DFT results

When an individual N atom on an uncovered GaN(10-10) substrate is calculated with r2SCAN+rVV10 (remark: the adatom is metastable, as it's lower once it enters or rearranges the surface), the closest N separation at the energetically most favourable adsorption site is 1.29 angstrom, the height h at the preferred adsorption site, above the top atom of the clean surface is 1.17 angstrom, the net atomic charge from Bader analysis at the most stable site is -0.35 e and the abs(m<sub>s</sub>) of the adatom from Hirshfeld partitioning, lowest-energy adsorption site is 0.77 μB.

When a single Ru adatom on bare ZrN(100) is calculated with r2SCAN+rVV10 (remark: the program warned about an electronic state), the closest N separation at the energetically most favourable adsorption site is 1.93 angstrom, the height h at the preferred adsorption site, above the top atom of the clean surface is 1.66 angstrom, the net atomic charge from Bader analysis at the most stable site is -0.78 e and the abs(m<sub>s</sub>) of the adatom from Hirshfeld partitioning, lowest-energy adsorption site is 0.00 μB.